scheelite strontium tungstate, at 7.5 GPa; rev-vdW-DF2 (remark: doubtful); electron effective mass: 3.24 mₑ
MnH2O2 (P-3m1), on the lattice of MgH2O2; revTPSS; electron effective mass: 0.38 mₑ